Simulation summary

Q: What does hybrid DFT (HSE06) give for H_i close to the Si(001)–Si4O5N2 boundary (0.9 Å into the Si from interface 1, bonded to 1 N at charge +1, bonded to 1 Si at charge -1) (remark: one site in one model; one charge is only metastable; a lower state of another sort isn't counted; its depth differs with its charge; this method missed its lab check)?
A: The transition level above valence band of Si (+1/0) is 1.76 eV, the transition level below conduction band of Si (+1/0) is -0.63 eV, the transition level above valence band of amorphous Si4O5N2 (+1/0) is 4.25 eV and the transition level below conduction band of amorphous Si4O5N2 (+1/0) is 1.75 eV.

Q: What does TASK on r²SCAN geometries give for ZnO (P63mc) with Al on 1.39% of the Zn sites (5.9×10²⁰ cm⁻³) (periodic array of neutral dopants, at the undoped r2SCAN lattice, no spin-orbit coupling) (remark: not checked against measurements)?
A: The band velocity relative to the undoped band's (corrected for the array's band folding, at the Fermi surface) is 1, the spectral weight kept by the unfolded band (at the Fermi surface) is 99 %, the share of the band on Al (at the Fermi surface) is 0.3 % and the share of the band on the replaced atom before doping (at the Fermi surface) is 0.7 %.

Task: estimate the harmonic transition-state theory on r²SCAN+rVV10//rev-vdW-DF2 result for cleavage of hydrogen from surface-bound NH3, with NH2 and H both staying adsorbed, on RuAl(100) terminated by aluminum (remark: the same calculation in rev-vdW-DF2 missed its lab check on barriers).
Answer: log10 of the forward rate constant in s⁻¹ (200 °C) 2.8, log10 of the forward rate constant in s⁻¹ (300 °C) 4.5, log10 of the forward rate constant in s⁻¹ (400 °C) 5.6, log10 of the backward rate constant in s⁻¹ (300 °C, per site at unit coverages) 3.0 and log10 of the reaction probability per collision from the gas (300 °C) -2.7

Q: What does B2GP-PLYP-D3(BJ)//ωB97X-D3(BJ) give for e + GeCl2(OH) → OH + GeCl2+ + 2e (dissociative ionization, gas phase) (remark: not checked against measurements)?
A: The thermochemical threshold energy at 0 K is 12.29 eV.

Q: What does transition-state theory on HSE06-D3(BJ)//r²SCAN+rVV10 give for methoxo(methyl)bis(methylcyclopentadienyl)hafnium adsorbed on amorphous SiO2 with 4.1 Si-CH3 per nm² (1.45 nm² cell, gas at 10 Pa) (remark: not checked against measurements; one patch of a glass that a learned potential made; the slab may have a lower form)?
A: The log10 of the equilibrium fractional coverage by the intact molecule, ignoring reactions (250 °C) is -7.0.

Task: estimate the HSE06 + Boltzmann transport with a constant mean free path result for Ti2Ga3 in P4/m (r2SCAN structure) (remark: the same calculation in r2SCAN missed its lab check; the mean Hall coefficient's sign depends on the scattering that is assumed).
Answer: apparent carrier density from the size of the mean Hall coefficient at 295 K 4.86 ×10²² cm⁻³ and Hall mobility at 295 K per nm of mean free path 0.825 cm²/(V s)

Q: What does DFT (r2SCAN) give for an O atom (neighbours Ga at 1.83 Å (which has 3 O), Ga at 1.84 Å (4 O), In at 2.16 Å (5 O); 3.55 Å from the defect) at an O vacancy holding one H (charge 0; as H on metal; the missing O was bonded to 3 Ga; nearest metals Ga at 1.8 Å, Ga at 2.0 Å, Ga at 2.7 Å, Ga at 3.1 Å and Ga at 3.4 Å) in amorphous In-Ga mixed oxide with a molar In-to-Ga ratio of 1:5 (remark: a learned potential made the glass; this form is never the stable one in HSE06)?
A: The net s spin on the atom (in its PAW sphere) is 0.009 electrons and the net p spin on the atom (in its PAW sphere) is 0.059 electrons.

Task: estimate the r²SCAN-D4//ωB97X-D3(BJ) result for the gas-phase dissociative ionization e⁻ + Si(nPr)(OMe)3 → Si(OMe)3⁺ + nPr + 2 e⁻ (remark: not checked against measurements).
Answer: thermochemical threshold energy at 0 K 9.84 eV

Q: What does PBE0-D3(BJ)/SMD//B3LYP-D4 give for the aqueous cleavage of the Hf-O bond of Hf(OH)3-OZr(OH)3 (a cluster model of doped or mixed HfO2) by HCl (3 further explicit waters, etchant at 1 mol/L, its parts already together, a path on which the metal first binds the new group) (remark: this method missed its lab check; the metal has fewer neighbors than in many solids, so may react far more easily than its film; the metal may hold too few waters; ωB97M-V's barriers on metals are below measured ones; forms with a further bridge, which can be much lower, were left out)?
A: The Gibbs energy barrier at 25 °C (largest rise from the reactants or any minimum reached first) is 62.7 kJ/mol and the log10 of the Eyring rate per bond in s⁻¹ (25 °C, 1 mol/L of preassociated etchant) is 1.8.

Q: What does rev-vdW-DF2 give for MoO(NH3)Cl2*-to-MoO(HCl)(NH2)Cl* conversion on Mo/N-terminated beta-Mo2N(001) (remark: this method missed its lab check; only an estimate, as no saddle converged)?
A: The activation barrier from the adsorbed reactant is 1.96 eV.

Task: estimate the B2GP-PLYP-D3(BJ)//ωB97X-D3(BJ) result for vapor-phase Fe(CO)3(N2) splitting into neutral Fe(CO)3 and N2 fragments (remark: not checked against measurements; spin-contaminated).
Answer: bond dissociation energy at 0 K 0.36 eV

Q: What does HISS give for interstitial O near the interface of HfO2/SiO2 on Si(001) (0.6 Å into the Si from interface 1, the upper (001) face of Si against SiO2, bonded to 2 Si at charge 0, bonded to 2 Si at charge -2, Fermi level at the VBM of Si, against O2 molecules) (remark: one site in one model; not checked against measurements)?
A: The formation energy (charge -1) is 0.13 eV and the formation energy (charge -2) is 1.25 eV.

Q: What does r²SCAN+rVV10 give for rock salt AlN with Zn on 25% of the cation sites and Zr on 25% of the cation sites (stress-free, one quasi-random Al24Zn12Zr12N48 cell)?
A: The mean Bader charge of Al is 2.52 e, the mean Bader charge of Zr is 2.36 e, the mean Bader charge of Zn is 1.16 e and the mean Bader charge of N is -2.14 e.

Q: What does r²SCAN+rVV10 give for the reaction NH2* + H* → NH3(g) (recombinative desorption) at two neighbouring top atoms (Al-NH2 and Al-H) on otherwise H-covered AlN(0001) (H on three top atoms in four, 1.00 nm² cell) (remark: the surface rearranged as it relaxed)?
A: The N-H distance at the transition state (a bond that the reaction forms) is 1.41 Å, the Al-H distance at the transition state (a bond that the reaction breaks) is 2.18 Å, the Al-N distance at the transition state (a bond that the reaction breaks) is 1.86 Å and the lower bound on the transition state's imaginary frequency is 1325 cm-1.

Task: estimate the ωB97M-V//r²SCAN+rVV10 result for the reaction O-H* + Hf(MeCp)2Me(OMe) → O-Hf(MeCp)2(OMe)* + CH4 (Hf(MeCp)2Me(OMe) = methoxo(methyl)bis(methylcyclopentadienyl)hafnium) at a full inhibitor layer of (dimethylamino)trimethylsilane (bound by SiMe3(NMe2) + H* → SiC3H9* + C2H7N; 2.5 per nm²), less one molecule per cell, on a-HfO2 with a surface OH coverage of 6.7 per nm² (1.19 nm² cell) (remark: not checked against measurements; a spectator ligand has slipped on or left its metal; an unconfirmed saddle; one patch of a glass that a learned potential made).
Answer: transition-state energy (relative to the separated reactants) 0.46 eV, activation barrier (from the adsorbed state) 1.81 eV and shift of the transition-state energy by the inhibitor (inhibited less uninhibited surface, each at its best site) 0.95 eV

Task: estimate the r²SCAN+rVV10 result for the reaction AlCl* + F* + SiCl4(g) → AlCl2* + SiFCl3(g) at a top Al atom (originally bonded to 5 F) on (11-20)-oriented α-AlF3 (1.39 nm² cell) (remark: not checked against measurements; a state may be metastable).
Answer: reaction energy of the ligand's uptake 0.24 eV